DFT results

Sr2BiV3O11 in P-1, (100) surface by r²SCAN+U → surface formation energy 0.47 J m⁻²